## Ba3Zn4Si4 in Immm
r2SCAN results
plasma energy: 2.29 eV
root mean square (RMS) electron velocity on the Fermi surface: 4.37 ×10⁵ m/s
ρ·λ: 45.3 ×10⁻¹⁶ Ω m²
lowest plasma frequency ω_p: 1.19 eV
highest plasma frequency ω_p in any direction: 2.88 eV
figure of merit ρλ along the optimal transport axis: 29.6 ×10⁻¹⁶ Ω m²

## Ba2Pt3Zn in Pmm2
r2SCAN results
ρλ figure of merit along the worst transport axis: 50.8 ×10⁻¹⁶ Ω m²

## Na3ThF7 in Cm
r2SCAN results
electron effective mass along [100]: 0.72 m_0
effective mass of electrons along the crystallographic b axis: 0.76 m_0
conduction-band effective mass normal to the (001) plane: 0.82 m_0

## Ru2CrGa in Fm-3m
r2SCAN results
number of 4p electrons per gallium atom in filled states: 2.2
centroid of the occupied Ga 4p PDOS (E_F = 0): -3.52 eV

## LiBiI4 in P2/m
r²SCAN+rVV10 results
hole band mass in a direction inclined at 18° to [100]: 0.62 m_0
m_h at 18° to the (001) plane normal: 0.92 m_0
hole effective mass along the b axis: 2.3 m_0

## Mo3Te4Se2 in P3m1
r²SCAN+rVV10 results
electron eff. mass (ab plane): 0.46 m_0

## Ca4ZnGa in P4/mmm
r2SCAN results
ΔE_f: -0.27 eV/atom

## C7H9NO3 in P212121
r²SCAN+rVV10 results
N-site V_zz: -2.80 ×10²¹ V/m²
η of the EFG at N: 0.01
N NQCC (absolute value): 1.39 MHz
highest zero-field quadrupole resonance frequency of the N nuclei: 1.04 MHz

## ScMgRh2 in Fm-3m
r2SCAN results
ΔE_f: -0.84 eV/atom

## ScHfZn4 in F-43m
r2SCAN results
nearest-neighbour spacing d(Zn–Zn): 2.58 angstrom
minimum hafnium–zinc bond distance d_min: 3.03 angstrom
minimum scandium–zinc bond distance d_min: 3.03 angstrom

## K3Pu3SnS8 in R-3m
r²SCAN+rVV10 results
orbital-resolved DOS at E_F for Pu 6d (eV⁻¹ per Pu atom): 0.078
orbital-resolved DOS at E_F for Pu 5f (eV⁻¹ per Pu atom): 1.91
orbital-resolved DOS at E_F for Sn 5s (eV⁻¹ per Sn atom): 0.23
orbital-resolved DOS at E_F for Sn 5p (eV⁻¹ per Sn atom): 0.010
orbital-resolved DOS at E_F for S 3p (eV⁻¹ per S atom): 0.046

## Sr2HfCl8 in C2/m
HSE06 results
computed E_g: 5.11 eV